With PET-OMAD-S (machine-learned potential), we obtain for monoclinic In₅P₂As₂Sb in Cm (uniaxial [100] strain of -0.8%) a cell volume per atom of 28.0 Å³/atom.
With DFT (r2SCAN), we obtain for hexagonal sodium silver gold telluride Na₂AgAuTe₂ in P6̄m2 (remark: without LO-TO splitting) a highest optical phonon frequency at Γ of 166 cm^-1.
Calculations on monoclinic tungsten ruthenium nitride WRuN in C2/m with DFT (r2SCAN) yield a DOS within ~0.2 eV of E_F of 0.548 states/eV per atom, a free-carrier plasma energy averaged over all directions of 4.198 eV and a ρ_0λ averaged over transport directions of 11.01 10⁻¹⁶ Ω m².
Calculations on Sr2HfO4 in Pbam (+1.5% biaxial strain in the (001) plane) with hybrid DFT (HSE06) yield a calculated energy band gap of 5.01 eV.
With optB88-vdW, we obtain for orthorhombic Al₃P₂As in Imm2 a hole effective mass m_h* harmonically averaged over directions of 0.360 m_e.
With DFT (r2SCAN), we obtain for tetragonal titanium niobium silicide TiNb₂Si₂ in P4/mbm a DOS within ~0.2 eV of E_F of 0.254 states/eV per atom.
Calculations on Mo4STe7 in P3m1 (-3% uniaxial strain along [0001]) with r2SCAN+rVV10 yield a mean transverse normal strain of 0.252 %.
Calculations on tetragonal In₂BP₃ in I4̄m2 (under biaxial strain of -1.5% in the (001) plane) with DFT (r2SCAN) yield a strain along the (001) plane normal of 1.128 %.
With PET-OMAD-S (machine-learned potential), we obtain for tetragonal strontium gold palladium silicide SrAuPdSi₂ in I4̄m2 a Voigt–Reuss–Hill shear modulus of 47.74 GPa, an E_Hill of 123.4 GPa, a C11 of 162.1 GPa, a C12 of 50.95 GPa, a C13 of 76.14 GPa and a C33 of 161.4 GPa.
With hybrid DFT (HSE06), we obtain for rhombohedral B₅P₃AsSb in R3m a CBM effective mass of 0.31 m_e.
Calculations on rhombohedral magnesium scandium hafnium oxide MgSc₂HfO₆ in R3 with DFT-PBEsol yield a cell volume per atom of 11.5 Å³/atom.
With PET-MAD-S 1.6 (machine-learned potential), we obtain for GaPSSe3 in P1 (remark: without LO-TO splitting) a highest optical phonon frequency at Γ of 494 cm^-1.